KZnCoH6 (P312, #149), on the lattice of RbZnCoH6 by GGA-PBEsol => bulk modulus K 32 GPa
La$_3$Ru$_2$Zn$_4$ (#12) by PET-OMat-S (machine-learned potential) => bulk modulus K 61 GPa
Ru2BC3 (Fmm2) by HSE => bulk modulus K 282 GPa
Co$_3$PdPt (#44) by EAM (force field) => bulk modulus K 208 GPa
AlCo$_3$Ti$_2$ (#166) by r²SCAN => bulk modulus K 199 GPa
CoIr$_5$Si$_3$ (#119) by GGA-PBEsol => bulk modulus K 258 GPa
Fe$_3$MnNi$_{12}$ (#123) by GGA-PBEsol => bulk modulus K 221 GPa
Mo$_5$NbTa$_2$ (#139) by PET-MAD-S 1.6 (machine-learned potential) => bulk modulus K 172 GPa